At the transition-state theory with Eckart tunneling on ωB97M-V//ωB97X-D3(BJ) level, the gas-phase protolysis Mo((CH3)3CN)2Cl2 + HI → Mo((CH3)3CN)2ClI + HCl (remark: this method missed its lab check on rates) shows a decadic logarithm of the fraction of reactive collisions in the infinite-pressure limit at 100 °C of -9.2, a decadic logarithm of the fraction of reactive collisions in the infinite-pressure limit at 200 °C of -8.1, a decadic logarithm of the fraction of reactive collisions in the infinite-pressure limit at 300 °C of -7.4 and a decadic logarithm of the fraction of reactive collisions in the infinite-pressure limit at 400 °C of -6.9.

At the transition-state theory with Eckart tunneling on ωB97M-V//ωB97X-D3(BJ) level, the gas-phase protolysis Cu(hfac)(vtms) + HI → Cu(vtms)I + Hhfac (Hhfac: hexafluoroacetylacetone (enol), hfac: hexafluoroacetylacetonate, vtms: vinyltrimethylsilane, SiC5H12) (remark: this method missed its lab check on rates) shows a decadic logarithm of the fraction of reactive collisions in the infinite-pressure limit at 100 °C of -5.8, a decadic logarithm of the fraction of reactive collisions in the infinite-pressure limit at 200 °C of -5.6, a decadic logarithm of the fraction of reactive collisions in the infinite-pressure limit at 300 °C of -5.4 and a decadic logarithm of the fraction of reactive collisions in the infinite-pressure limit at 400 °C of -5.3.

According to transition-state theory with Eckart tunneling on ωB97M-V//ωB97X-D3(BJ), the gas-phase protolysis Ta(NH2)I4 + NH3 → Ta(NH2)2I3 + HI (remark: this method missed its lab check on rates) has a decadic logarithm of the fraction of reactive collisions in the infinite-pressure limit at 100 °C of -7.3, a decadic logarithm of the fraction of reactive collisions in the infinite-pressure limit at 200 °C of -6.7, a decadic logarithm of the fraction of reactive collisions in the infinite-pressure limit at 300 °C of -6.3 and a decadic logarithm of the fraction of reactive collisions in the infinite-pressure limit at 400 °C of -5.9.

At the transition-state theory with Eckart tunneling on ωB97M-V//ωB97X-D3(BJ) level, the gas-phase ligand exchange HfI4 + SiH2Cl2 → HfHI3 + SiHCl2I (remark: not checked against measurements) shows a decadic logarithm of the fraction of reactive collisions in the infinite-pressure limit at 100 °C of -19.8, a decadic logarithm of the fraction of reactive collisions in the infinite-pressure limit at 200 °C of -16.8, a decadic logarithm of the fraction of reactive collisions in the infinite-pressure limit at 300 °C of -14.8 and a decadic logarithm of the fraction of reactive collisions in the infinite-pressure limit at 400 °C of -13.4.

According to transition-state theory with Eckart tunneling on ωB97M-V//ωB97X-D3(BJ), the exchange reaction MoO2Cl2(g) + SiF4(g) → MoO2ClF(g) + SiClF3(g) (remark: not checked against measurements) has a decadic logarithm of the fraction of reactive collisions in the infinite-pressure limit at 100 °C of -19.2, a decadic logarithm of the fraction of reactive collisions in the infinite-pressure limit at 200 °C of -16.2, a decadic logarithm of the fraction of reactive collisions in the infinite-pressure limit at 300 °C of -14.3 and a decadic logarithm of the fraction of reactive collisions in the infinite-pressure limit at 400 °C of -12.9.

At the transition-state theory with Eckart tunneling on ωB97M-V//ωB97X-D3(BJ) level, the conversion of CuCl(g) and GeH3(g) into Cu(g) and GeH3Cl(g) via abstraction (remark: not checked against measurements; overstated, as the saddle lies below the reactants) shows a decadic logarithm of the fraction of reactive collisions in the infinite-pressure limit at 100 °C of -0.3, a decadic logarithm of the fraction of reactive collisions in the infinite-pressure limit at 200 °C of -0.8, a decadic logarithm of the fraction of reactive collisions in the infinite-pressure limit at 300 °C of -1.2 and a decadic logarithm of the fraction of reactive collisions in the infinite-pressure limit at 400 °C of -1.5.

At the transition-state theory with Eckart tunneling on ωB97M-V//ωB97X-D3(BJ) level, the gas-phase ligand exchange Ir(cod)Cp + AlH3 → IrH(cod) + AlH2Cp (cod: 1,5-cyclooctadiene) (remark: not checked against measurements; in ωB97M-V at 300 °C it's limited by the products' separation, so only an upper bound; one step's saddle wasn't found in DFT) shows a decadic logarithm of the fraction of reactive collisions in the infinite-pressure limit at 100 °C of -19.1, a decadic logarithm of the fraction of reactive collisions in the infinite-pressure limit at 200 °C of -14.5, a decadic logarithm of the fraction of reactive collisions in the infinite-pressure limit at 300 °C of -11.6 and a decadic logarithm of the fraction of reactive collisions in the infinite-pressure limit at 400 °C of -9.5.

At the transition-state theory with Eckart tunneling on ωB97M-V//ωB97X-D3(BJ) level, the exchange reaction GeH4(g) + TiCl4(g) → GeH3Cl(g) + TiHCl3(g) (remark: not checked against measurements) shows a decadic logarithm of the fraction of reactive collisions in the infinite-pressure limit at 100 °C of -23.5, a decadic logarithm of the fraction of reactive collisions in the infinite-pressure limit at 200 °C of -19.2, a decadic logarithm of the fraction of reactive collisions in the infinite-pressure limit at 300 °C of -16.4 and a decadic logarithm of the fraction of reactive collisions in the infinite-pressure limit at 400 °C of -14.5.